With PBEsol, we obtain for monoclinic Ir2PtPdSi4 [Pm, No. 6] (biaxial ε∥ = -3.6%, (001) plane) a V/N of 13.8 A^3/atom.